At the r2SCAN level, Sr₂Rh₃PdGa₄ in P-4m2, No. 115 shows a product of resistivity and electron mean free path along the least favourable axis of 28.6 ×10⁻¹⁶ Ω m².
According to r2SCAN, MnPt3 in I4/mmm has a product of resistivity and electron mean free path along the least favourable axis of 57.1 ×10⁻¹⁶ Ω m².
At the r2SCAN level, AgGa6Al12 in R-3 shows a product of resistivity and electron mean free path along the least favourable axis of 12.1 ×10⁻¹⁶ Ω m².
According to r2SCAN, Pd₅GaP in P4/mmm, No. 123 has a product of resistivity and electron mean free path along the least favourable axis of 42.9 ×10⁻¹⁶ Ω m².
According to r2SCAN, PtAuZn₆ in C2/m, No. 12 has a product of resistivity and electron mean free path along the least favourable axis of 12.2 ×10⁻¹⁶ Ω m².
At the r2SCAN level, Ni6SbTe2 in I4mm shows a product of resistivity and electron mean free path along the least favourable axis of 57.9 ×10⁻¹⁶ Ω m².
At the r2SCAN level, Ti₂Rh₅Ir in Pbam, No. 55 shows a product of resistivity and electron mean free path along the least favourable axis of 9.71 ×10⁻¹⁶ Ω m².
At the r2SCAN level, Sr₂Pt₉Al₁₆ in Immm, No. 71 shows a product of resistivity and electron mean free path along the least favourable axis of 43.4 ×10⁻¹⁶ Ω m².
At the r2SCAN level, La4AgN2 in Cmcm shows a product of resistivity and electron mean free path along the least favourable axis of 42.4 ×10⁻¹⁶ Ω m² and a spin polarisation of the current of 8 %.
According to r2SCAN, Zr₂Mn in C2/m, No. 12 has a product of resistivity and electron mean free path along the least favourable axis of 46.7 ×10⁻¹⁶ Ω m².
According to r2SCAN, La₂Ni₄CuB₄ in C2/m, No. 12 has a product of resistivity and electron mean free path along the least favourable axis of 34.5 ×10⁻¹⁶ Ω m².
At the r2SCAN level, BaPd₂Si₄ in I4/mmm, No. 139 shows a product of resistivity and electron mean free path along the least favourable axis of 19.1 ×10⁻¹⁶ Ω m².
At the r2SCAN level, Dy₂NiSn₆ in Cmmm, No. 65 shows a product of resistivity and electron mean free path along the least favourable axis of 54.9 ×10⁻¹⁶ Ω m².
At the r2SCAN level, Ca2Si in P63/mmc shows a product of resistivity and electron mean free path along the least favourable axis of 180 ×10⁻¹⁶ Ω m².
According to r2SCAN, Y3Ir2PdAl3 in P-62m has a product of resistivity and electron mean free path along the least favourable axis of 33.3 ×10⁻¹⁶ Ω m².
According to r2SCAN, SrAg₄Zn₂ in I4/mmm, No. 139 has a product of resistivity and electron mean free path along the least favourable axis of 15.0 ×10⁻¹⁶ Ω m².
According to r2SCAN, MnRhPtGa in I-4m2, No. 119 has a product of resistivity and electron mean free path along the least favourable axis of 35.9 ×10⁻¹⁶ Ω m².
According to r2SCAN, MgCo6P4 in P-6m2 has a product of resistivity and electron mean free path along the least favourable axis of 33.7 ×10⁻¹⁶ Ω m² and a spin polarisation of the current of 67 %.
At the r2SCAN+rVV10 level, BiPtTe in P3m1, No. 156 shows a product of resistivity and electron mean free path along the least favourable axis of 20.2 ×10⁻¹⁶ Ω m².
At the r2SCAN level, CaAuZn₂Ga in Imm2, No. 44 shows a product of resistivity and electron mean free path along the least favourable axis of 13.7 ×10⁻¹⁶ Ω m².
According to r2SCAN, ZrNi₂Au in I-4m2, No. 119 has a product of resistivity and electron mean free path along the least favourable axis of 26.7 ×10⁻¹⁶ Ω m².
According to r2SCAN, LaPd₂PtSi in P4mm, No. 99 has a product of resistivity and electron mean free path along the least favourable axis of 21.3 ×10⁻¹⁶ Ω m².
At the r2SCAN+rVV10 level, YAg₂SnCl₈ in P2/m, No. 10 shows a product of resistivity and electron mean free path along the least favourable axis of 354 ×10⁻¹⁶ Ω m².
According to r2SCAN, Y₃IrPd₂Al₃ in P-62m, No. 189 has a product of resistivity and electron mean free path along the least favourable axis of 30.3 ×10⁻¹⁶ Ω m².
According to r2SCAN, YPt8Ag3 in R3m has a product of resistivity and electron mean free path along the least favourable axis of 14.3 ×10⁻¹⁶ Ω m².
According to r2SCAN, SrVCoAs₂ in I-4m2, No. 119 has a product of resistivity and electron mean free path along the least favourable axis of 181 ×10⁻¹⁶ Ω m² and a spin polarisation of the current of 100 %.
According to r2SCAN+rVV10, Ba₆AuAs₂N in P2₁/c, No. 14 has a product of resistivity and electron mean free path along the least favourable axis of 495 ×10⁻¹⁶ Ω m².
According to r2SCAN, Cu₂Ta₃S₆ in Cmc2₁, No. 36 has a product of resistivity and electron mean free path along the least favourable axis of 60.6 ×10⁻¹⁶ Ω m².
According to r2SCAN, Mg₂Zr in Cmcm, No. 63 has a product of resistivity and electron mean free path along the least favourable axis of 19.7 ×10⁻¹⁶ Ω m².
According to r2SCAN, CePtSn in Pnma, No. 62 has a product of resistivity and electron mean free path along the least favourable axis of 35.3 ×10⁻¹⁶ Ω m².
At the r2SCAN level, In (indium metal) in R-3m, No. 166 shows a product of resistivity and electron mean free path along the least favourable axis of 8.29 ×10⁻¹⁶ Ω m².
At the r2SCAN level, TaNb₂W₂Mo₄ in C2/m, No. 12 shows a product of resistivity and electron mean free path along the least favourable axis of 9.14 ×10⁻¹⁶ Ω m².